{"formula": "BaAuGe", "sg": "P213", "xc": "DFT (r2SCAN)", "interband ε2 (3 eV)": 18, "interband ε2 (5 eV)": 5.2}
{"formula": "hexagonal Y3AgAl3Si2", "sg": "P-62m", "xc": "DFT (r2SCAN)", "interband ε2 (0.5 eV)": 40, "interband ε2 (0.75 eV)": 22, "interband ε2 (1 eV)": 27, "interband ε2 (1.25 eV)": 37, "interband ε2 (1.5 eV)": 31, "interband ε2 (2 eV)": 22}
{"formula": "orthorhombic IrPdSi", "sg": "Pnma", "xc": "DFT (r2SCAN)", "interband ε2 (0.5 eV)": 43, "interband ε2 (0.75 eV)": 38, "interband ε2 (1 eV)": 32, "interband ε2 (1.25 eV)": 32, "interband ε2 (1.5 eV)": 24, "interband ε2 (2 eV)": 20}
{"formula": "trigonal Mg2Pt3Al", "sg": "P-3m1", "xc": "DFT (r2SCAN)", "interband ε2 (0.5 eV)": 41, "interband ε2 (0.75 eV)": 15, "interband ε2 (1 eV)": 7.4, "interband ε2 (1.25 eV)": 6.8, "interband ε2 (1.5 eV)": 8.4, "interband ε2 (2 eV)": 10}
{"formula": "orthorhombic YAu6Zn6", "sg": "Immm", "xc": "DFT (r2SCAN)", "interband ε2 (0.5 eV)": 151, "interband ε2 (0.75 eV)": 97, "interband ε2 (1 eV)": 54, "interband ε2 (1.25 eV)": 36, "interband ε2 (1.5 eV)": 23, "interband ε2 (2 eV)": 18}
{"formula": "V7Ge", "sg": "Pm-3", "xc": "DFT (r2SCAN)", "interband ε2 (3 eV)": 23, "interband ε2 (5 eV)": 11}
{"formula": "hexagonal ScAuIn", "sg": "P-62c", "xc": "DFT (r2SCAN)", "interband ε2 (3 eV)": 20, "interband ε2 (5 eV)": 7.4}
{"formula": "tetragonal TbRh2Ge2", "sg": "I4/mmm", "xc": "DFT (r2SCAN)", "interband ε2 (0.5 eV)": 48, "interband ε2 (0.75 eV)": 38, "interband ε2 (1 eV)": 31, "interband ε2 (1.25 eV)": 23, "interband ε2 (1.5 eV)": 20, "interband ε2 (2 eV)": 16}